Q: What does r²SCAN give for Cd3Se2SnTe2 (space group Fmm2, orthorhombic)?
A: The frequency of the lowest Γ-point optical mode (negative values denote imaginary frequencies) is 25.89 1/cm.

Task: estimate the GGA-PBEsol result for CuNiO2 (space group C2/m, monoclinic) (-0.5% biaxial strain in the (001) plane).
Answer: frequency of the lowest Γ-point optical mode (negative values denote imaginary frequencies) 123.6 1/cm

Task: estimate the r²SCAN result for 4H-copper.
Answer: frequency of the lowest Γ-point optical mode (negative values denote imaginary frequencies) 81.40 1/cm

Task: estimate the MACE-MPA-0 (machine-learned potential) result for B2HfRu2 (space group I4/mmm, tetragonal).
Answer: frequency of the lowest Γ-point optical mode (negative values denote imaginary frequencies) 93.78 1/cm